formula  space group  case  method  remark  result  experiment
CoYGe  P4/nmm  -  r²SCAN  -  DOS within ~0.4 eV of EF 0.790 states/eV per atom  -
Zr2Ge  P4/nmm  -  PET-MAD-S 1.6 (machine-learned potential)  -  c44 48.68 GPa; ν (Hill average) 0.334  -
ordered MgSiP1.5As0.5  C2  -  GGA-PBEsol  -  computed maximum bandgap in the neighbourhood of the Fermi energy 1.106 eV; computed occupied-unoccupied gap 1.106 eV  -
Cu2BaP2  Cmme  substitutional As on the P site (4-fold site), 1 in 12  r²SCAN+SOC  -  DOS within ~0.4 eV of EF 0.352 states/eV per atom  -
GeS2  Fdd2  substitutional Rh on the Ge site (site 2 of 2), 1 in 12  MACE-MPA-0 (machine-learned potential)  -  substitution energy E_sub 1.59 eV  -
(100)-oriented TaYO4 surface  I4_1md  10.4 Å film  HSE  -  ionisation energy 7.67 eV  -
(110)-oriented PdBaS2 surface  Cmcm  5.7 Å film  HSEsol  -  electron affinity (EA) 2.51 eV  -
(010)-oriented Sb2Se3 surface  P2_1/m  8.0 Å film  HSE  -  computed minimum direct energy gap 1.958 eV  bulk Sb2Se3 (phase not stated): smallest direct gap = 1.17 eV (polycrystal, stoichiometric)
(100)-oriented SnPb4Se2Te3 surface  I4mm  4.4 Å film  WC  doubtful: it includes the strain energy of another functional's geometry  surface energy σ 0.30 J m⁻²  -
Pt3NiRh3  Cmcm  -  GGA-PBEsol  -  V/N 13.8 Å^3/atom  -
A15 AuV3  -  substitutional Al on the vanadium site, 1 in 24  r²SCAN  -  DOS within ~0.4 eV of EF 1.227 states/eV per atom  -
Mo2O3  R-3c  -  TM  -  DOS within ~0.4 eV of EF 0.176 states/eV per atom  -
CuNiSr2Sb2  P-6m2  substitutional Al on the Ni site, 1 in 4  vdW-DF2  doubtful  DOS within ~0.4 eV of EF 0.350 states/eV per atom  -
(101)-oriented Sn4AgPd surface  P4/mmm  11.4 Å film  HISS  -  computed band gap Eg 0.00 eV  -
(100)-oriented AlCuAg surface  I4mm  4.7 Å film  r²SCAN  doubtful  WF 4.22 eV  -
AgYMg2  Cmcm  substitutional Ti on the Y site, 1 in 8  HSE  doubtful  total spin moment ms of the cell 2.076 μB  -
(101)-oriented Al5RhRu4 surface  P4/m  10.8 Å film  r²SCAN  -  DOS within ~0.2 eV of EF 0.742 states/eV per atom  -
Sr4SbP2  I-42d  neutral P-site vacancy, 28-atom cell  HSE  -  DOS within ~0.4 eV of EF 0.374 states/eV per atom  -
(110)-oriented Ir5Mo4Mg surface  P4/mmm  5.9 Å film  HSE  -  WF 4.66 eV  -
RuCaBa2O6  I4/m  -  HSE  not the ground state  DOS within ~0.4 eV of EF 0.062 states/eV per atom; spin polarization ratio near the Fermi energy 84.33 %; largest local spin magnetic moment μ_spin 1.163 μB  -
ordered Ta0.5Nb0.5Sn2  I4/mcm  substitutional As on the Sn site, 1 in 16  r²SCAN  -  substitution energy E_sub -0.37 eV  -
Pt3Hf2S7Se3  -  neutral Se-site vacancy (site 1 of 3) in a sheet, 30-atom cell, from the pure elements  MACE-MPA-0 (machine-learned potential)  doubtful  defect formation enthalpy ΔHf 1.60 eV  -
Ru4Pd2Ni2Si7Ge  Cm  -  GAM  doubtful: it includes the strain energy of another functional's geometry  Ru2PdNiGe4–Ru2PdNiSi4 mixing energy (Pm endmembers as reference) 10.81 meV/atom  -
FeCdCs4F8  Cmmm  -  GGA-PBEsol  -  V/N 19.9 Å^3/atom  -
(110)-oriented Al3IrFe2 surface  P4/mmm  6.2 Å film  GGA-PBEsol  -  WF 4.90 eV  -
ordered Sn1.5SiGe0.5N4  Cm  -  r²SCAN  -  directionally averaged hole effective mass (harmonic mean) 0.707 m_e; isotropic shear modulus μ (Hill approximation) 120.8 GPa; E_VRH 307.5 GPa; Sn3Ge3N8–Sn3Si3N8 mixing energy (Imm2 endmembers as reference) 15.95 meV/atom; ν (Hill average) 0.273; Vickers hardness (empirical model) 18.23 GPa  -
CoCuS2  R-3m  -  GGA-PBEsol  -  E_form -0.37 eV per atom  -
Cu5HfSc4  P4/mmm  -  GGA-PBEsol  -  bulk elastic modulus 104 GPa  -
(100)-oriented Sr4Sb2O surface  I4mm  7.4 Å film  r²SCAN  -  WF 3.09 eV  -
(110)-oriented MgBa5 surface  P4/mmm  6.1 Å film  r²SCAN  -  surface energy σ 0.32 J m⁻²  -
RhWNb14  Cmmm  neutral Nb-site vacancy (site 2 of 6), 32-atom cell  BEEF-vdW  -  DOS within ~0.4 eV of EF 1.089 states/eV per atom  -
Zn2ZrMg  -  (110)-cut slab, about 12 Å thick  DFT-LDA  -  WF 3.87 eV  -